Simulation summary

zinc-blende indium monophosphide, point defect Cr_In, total spin moment of 3 μB in the 0 charge state and 4 μB in the -1 charge state by r2SCAN + one-dimensional multiphonon theory with HSE06 coupling (remark: from an extrapolated curve; other routes probably dominate; such values missed their lab check badly, and real capture can be far faster) -> σ_n (direct multiphonon, 300 K, q = 0) 8.3e-20 cm², direct multiphonon hole capture cross-section at 300 K, charge state -1 1.9e-22 cm²
beta-trisilicon tetranitride (space group No. 176), (V_N–C_N) defect complex, N sites with 3 Si ligands, mean bond length 1.73 Å, and 3 Si ligands, mean bond length 1.74 Å, net spin moment 1 μB when the charge is -1 and 0 μB when it is -2, metastable geometry at charge -2 by DD-r2SCAN + one-dimensional multiphonon theory with HSE06 coupling (remark: the pair isn't bound at some charges; depends on where the coupling is taken; such values missed their lab check badly, and real capture can be far faster) -> σ_n (direct multiphonon, 300 K, q = -1) 2.4e-21 cm²
diamond cubic elemental silicon, (C_i–In_Si) defect complex, total spin moment of 1 μB in the 0 charge state and 0 μB in the -1 charge state by r2SCAN + one-dimensional multiphonon theory with HSE06 coupling (remark: other routes probably dominate; such values missed their lab check badly, and real capture can be far faster) -> σ_n (direct multiphonon, 300 K, q = 0) 7.9e-17 cm²
monoclinic hafnium(IV) oxide, (Ti_Hf–Mg_Hf) defect complex, N↑ − N↓ equivalent to 0 μB at q = 0 and 1 μB at q = -1, higher-lying local minimum at q = 0 by HISS + one-dimensional multiphonon theory with HSE06 coupling (remark: may be a broken-symmetry spin state; one charge is never the lowest (negative U); the carrier changes its orbital on the way; the host also self-traps holes; from an extrapolated curve; near or past the s-wave limit, so it only shows fast capture; such values missed their lab check badly, and real capture can be far faster) -> direct multiphonon hole capture cross-section at 300 K, charge state -1 7e-13 cm²